| formula | symmetry | system | functional | remark | result | measured |
|---|---|---|---|---|---|---|
| Cu2CdSiS2Se2 | Fmm2 | - | PBEsol | - | orientationally averaged effective hole mass (harmonic average) 0.386 m₀; G_Hill 27.44 GPa; Young's modulus (Voigt–Reuss–Hill average) 73.51 GPa; Poisson's ratio (Voigt–Reuss–Hill average) 0.340; longitudinal sound velocity v_l (polycrystalline) 4.750 km s⁻¹ | - |
| VNi2Si3 | Ibam | - | PBEsol | - | electronic DOS in a window of about ±0.4 eV centered on the Fermi energy 0.562 states/eV per atom; total energy with respect to the P-4m2-ordered phase 80.53 meV atom⁻¹ | - |
| Mg6MnAs2 | P-62m | - | PBEsol | - | mean atomic volume 20 Å³/atom | - |
| Ga5Al3Se7S | P3m1 | - | r2SCAN+D3(BJ) | doubtful | electron effective mass 0.28 m₀ | - |
| Pu3Al | P4mm | +2.4% equibiaxial strain in (001) | r2SCAN | - | electronic DOS in a window of about ±0.4 eV centered on the Fermi energy 1.357 states/eV per atom; maximum site-projected spin moment 4.507 Bohr magnetons | - |
| LuMn2Al5 | I4/mmm | - | MS-B86bl | - | electronic DOS in a window of about ±0.4 eV centered on the Fermi energy 0.409 states/eV per atom; maximum site-projected spin moment 2.813 Bohr magnetons | - |
| Co3GaC | Pm-3m | - | HSE06 | - | bulk elastic modulus 266 GPa | - |
| GaBi | Pm-3m | - | rMS-RPBEl | - | formation energy per atom 0.1 eV/atom | - |
| Hg5ZnS2Te4 | P3m1 | on the lattice of Cd5ZnS2Te4 | SOGGA | - | bulk elastic modulus 52 GPa | - |
| IrTe6Br3 | R-3c | uniaxial strain ∥ [0001]: +1.5% | GLLB-SC | - | electron effective mass 0.39 m₀ | - |
| Ru3Ni2Co2 | C2/m | - | MACE-MPA-0 (machine-learned potential) | - | bulk elastic modulus 240 GPa | - |
| CsRbH2Cl4 | I422 | pressure: 1 GPa | LDA | - | electron effective mass 0.41 m₀ | - |
| Cs2NiTeO6 | P-3m1 | pressure: 8 GPa | LDA | - | computed E_gap 1.5 eV | - |
| davemaoite (CaSiO3) | Pm-3m | uniaxial strain ∥ [001]: -3% | HSE06 | - | crystallographic density D_x 4.287 g cm⁻³; average nearest-neighbor distance ⟨d_NN⟩ 1.913 Å; minimum distance from Si to its nearest neighbors 1.731 Å; distance from silicon to the furthest atom in its first coordination sphere 1.802 Å; average transverse strain 0.972 % | unstrained CaSiO3 (perovskite, Pm-3m): density 4.23 g/cm³ (298 K) |
| CeCuHf2N4 | Cmcm | - | r2SCAN | - | electronic DOS in a window of about ±0.4 eV centered on the Fermi energy 0.313 states/eV per atom; spin polarization near the Fermi level 74.58 %; maximum site-projected spin moment 0.621 Bohr magnetons | - |
| CoCrH6 | R-3 | - | SOGGA11 | - | total magnetic moment per atom 0.4 μB/atom | - |
| Ga2SSe2 | Cc | - | PBEsol | - | orientationally averaged effective hole mass (harmonic average) 0.452 m₀; G_Hill 22.69 GPa; Young's modulus (Voigt–Reuss–Hill average) 55.33 GPa; Poisson's ratio (Voigt–Reuss–Hill average) 0.219; longitudinal sound velocity v_l (polycrystalline) 3.684 km s⁻¹ | - |
| CaAg2Se4 | I4_1/a | pressure: 4 GPa | PBEsol | - | mean atomic volume 21 Å³/atom | - |
| AsNO | I2_12_12_1 | lattice parameters set to PNO values | PBEsol | - | computed E_gap 2.4 eV | - |
| Ni2Se3 | P2_1/m | lattice parameters set to Ti2Se3 values | r2SCAN | - | computed E_gap 0.0 eV | - |
| SnGe5Se5Te | P3m1 | - | PET-MAD-S 1.6 (machine-learned potential) | without LO-TO splitting | highest phonon wavenumber at q = 0 (without LO–TO splitting) 212 cm^-1 | - |
| C21H12OSe2 | P2/c | - | MACE-MPA-0+D3(BJ) (machine-learned potential) | doubtful: it relaxed to a cell whose proportions differ from the given one's by over 8% | mean atomic volume 11 Å³/atom | - |
| NaBa4Ta3O12 | Im-3m | +4.5% shear strain between [110] and [001] | PBEsol | doubtful: the result may have an error that comes from the set-up or the analysis | orientationally averaged effective hole mass (harmonic average) 1.038 m₀ | - |
| 9R-BaRuO3 | R-3m | - | PBEsol | - | electronic DOS in a window of about ±0.4 eV centered on the Fermi energy 0.591 states/eV per atom | - |